Simulation summary

We ran DFT-LDA on an ultrathin sheet of NaCN4H3O (Pmma, No. 51) (1L) and found that its electron affinity χ is 1.98 eV.
We ran r²SCAN on V5Mo (P-3m1, No. 164) and found that its electronic DOS in a window of about ±0.4 eV centered on the Fermi energy is 1.349 states/eV per atom.
We ran GGA-PBEsol on the (110) surface of RbInPo (Cmcm) (8.9 Å film) and found that its ionization energy is 4.34 eV.
When HfCuSi2(100) (P4/nmm, No. 129) (7.3-Å-thick slab) is calculated with r2SCAN+SOC, the electron work function is 4.45 eV.
When a neutral V(Al) center (site 4 of 4) in MnAl5 (P21/m, No. 11) (36-atom cell, Al-rich growth conditions) is calculated with GGA-PBEsol (remark: doubtful: the cells may be in different spin or electronic states, so their differences needn't come from the stated change), the formation energy is 2.08 eV.
When Mn6Fe6CoNi2 (Cm, No. 8) is calculated with MEAM (force field), the aggregate shear-wave velocity V_S is 2.548 km s⁻¹ and the Θ_D (elastic) is 374.3 K.
When the (010) surface of Ca2MgWO6 (P21/c) (5.6 Å film) is calculated with CHGNet 0.3.0 (machine-learned potential), the E_surf is 1.01 J/m².
We ran r²SCAN on a neutral N interstitial in HfZr2MoN4 (P3m1) (32-atom cell, from the pure elements) and found that its formation energy is 1.79 eV.
We ran GGA-PBEsol on Ti3Ru3Ni2Al2 (Amm2) and found that its volume per atom is 13.3 Å³/atom.
When a C(As) center (site 3 of 4) in InGa2As3 (Pmm2, No. 25) (with 16.7% carbon) is calculated with DFT-LDA, the computed gap between the highest occupied and lowest unoccupied levels is 0.000 eV.
We ran HSE on a neutral Co-on-Nb antisite in NbMoCo4 (R-3m) (36-atom cell) and found that its electronic DOS in a window of about ±0.4 eV centered on the Fermi energy is 0.471 states/eV per atom, its spin polarisation of the electronic states near the Fermi level is -0.92 %, its total magnetic moment per cell is 52.76 μ_B and its largest atomic spin magnetic moment is 2.157 μ_B.
We ran r²SCAN on a Sc(Ti) center (site 1 of 3) in Ti5Ta3C4 (R3m, No. 160) (1/20 substitution) and found that its electronic DOS in a window of about ±0.4 eV centered on the Fermi energy is 0.578 states/eV per atom.